Simulation summary

NaGaO2, (010)-oriented slab, about 7 Å thick, with Cu for the outermost Na; HSE06; calculated E_g^dir 3.256 eV
tetragonal BeCN2 [I-4m2]; HSE06; calculated E_g^dir 5.612 eV
half-Heusler TaIrGe; r2SCAN; calculated E_g^dir 1.991 eV
monoclinic CaZnP [C2/m]; HSE06; calculated E_g^dir 1.349 eV
orthorhombic Ca2SnTe3 [Immm]; HISS; calculated E_g^dir 1.763 eV; direction-averaged hole mass m_h (harmonic mean) 0.288 m_0
monoclinic Sc4TiO4Se4(100) surface [C2/m], 13.1 Å film; HSE06 (remark: doubtful); calculated E_g^dir 0.221 eV
Mg2Zn3S5 [I-4m2], (100) surface, 3.9 Å film; HISS; calculated E_g^dir 4.610 eV
monoclinic Ga6Te2Se3S [Cm], isolated sheet, 1 layer; rev-vdW-DF2; calculated E_g^dir 1.680 eV